Calculated properties

DFT (r2SCAN) predicts that ordered Mg2.5Cd2.5Y (space group Pmmm) (superlattice with 1/1 periodicity) has a density ρ of 5.193 g/cc, an average nearest-neighbour interatomic distance of 3.057 Å, an a-axis lattice constant of 4.388 Å, a lattice parameter b of 4.743 Å, a lattice parameter c of 13.23 Å and an average distance d_avg from Mg to the 12 nearest atoms of 3.188 Å.
DFT (r2SCAN) gives Cr1 Rh5 (space group P4/mmm) an E_form of 0.0 eV/atom.